Simulation summary

With r2SCAN+U, we obtain for Cu3Ni4ZrO12 in Im-3 a magnetisation of 0.32 T and a spin polarisation at Fermi level of 100 %. With r2SCAN, we obtain for BaAgAuF₆ in C2 an energy of formation of -2.18 eV/atom.